First-principles data

rev-vdW-DF2 run on solid Sc(C5HMe4)2(BH4) (C5HMe4 has SMILES Cc1c(C)c(C)[cH-]c1C), molecular crystal, space group P21/c, Z = 4 in the primitive cell finished: mean Sc-C bond length = 2.462 Å, mean Sc-B bond length = 2.539 Å, shortest intermolecular C-H contact = 2.54 Å, shortest intermolecular H-H contact = 2.20 Å, shortest intermolecular B-H contact = 2.96 Å